Computed values

Q: What does r²SCAN+rVV10 give for polar orthorhombic (Pca21) HfO2 with Ba on 6.25% of the cation sites and Mo on 6.25% of the cation sites (fully relaxed, single Hf28Ba2Mo2O64 SQS)?
A: The mean bond distance of Mo to its bonded neighbours is 1.935 Å.